At the r2SCAN-D4/SMD//B3LYP-D4 with 12 explicit outer waters level, the ligand-exchange equilibrium [SiO(OH)3]⁻ + C6H6O ⇌ [SiO(C6H5O)(OH)2]⁻ + H2O in water (ligand, in any protonation state: phenolate) (remark: not checked against measurements, and ωB97M-V/SMD's mean absolute error on binding constants is 2.5 log units) shows a log10 of the equilibrium constant at 25 °C of -1.7.
At the ωB97M-V/C-PCM//B3LYP-D4 with no outer waters level, the aqueous ligand-exchange step [Ge(OH)5]⁻ + C2H5NO2 = [Ge(C2H3NO2)(OH)3]⁻ + 2 H2O (ligand, in any protonation state: acetohydroxamate) (remark: not checked against measurements, and ωB97M-V/SMD's mean absolute error on binding constants is 9.3 log units) shows a log10 of the equilibrium constant at 25 °C of 6.8.
According to PBE0-D3(BJ)/SMD//B3LYP-D4 with no outer waters, 1:1 complex formation in water (ReO3(OH)(H2O) + C3H4O4 ⇄ ReO3(C3H3O4)(H2O)2) (ligand, in any protonation state: malonate) (remark: not checked against measurements, and ωB97M-V/SMD's mean absolute error on binding constants is 9.3 log units) has a log10 of the equilibrium constant at 25 °C of -3.5.
At the ωB97M-V/SMD//B3LYP-D4 with 12 explicit outer waters level, the aqueous equilibrium [MoO(OH)3(H2O)] + C2H2O4 ⇌ [MoO(C2O4)(OH)(H2O)2] + H2O (ligand, in any protonation state: oxalate) (remark: not checked against measurements, and ωB97M-V/SMD's mean absolute error on binding constants is 2.5 log units) shows a log10 of the equilibrium constant at 25 °C of 7.7 and a standard Gibbs energy of reaction at 25 °C of -44.2 kJ/mol.